First-principles data

We ran DFT (r2SCAN) on Sc3AgS in Pnma and found that its density ρ is 4.38 g/cm^3, its signed distance to the hull of all other phases (positive above) is 58 meV per atom, its cohesive energy per atom is 4.50 eV atom⁻¹ and its total DOS at the Fermi energy is 0.56 per eV per atom.
We ran DFT (r2SCAN) on Y15WPt16P16 in Fmm2 and found that its density ρ is 9.49 g/cm^3.
We ran DFT (r2SCAN) on orthorhombic Ni2Si (spin-unpolarized) and found that its density ρ is 7.56 g/cm^3, its cohesive energy per atom is 5.19 eV atom⁻¹ and its total DOS at the Fermi energy is 0.471 per eV per atom. As measured, Ni2Si (Pnma) has a density of 7.2 g/cm³ (290 K).
We ran DFT (r2SCAN) on Ba2LuAuO4 in P4/mmm and found that its density ρ is 7.61 g/cm^3, its signed distance to the hull of all other phases (positive above) is 4 meV per atom and its cohesive energy per atom is 5.57 eV atom⁻¹.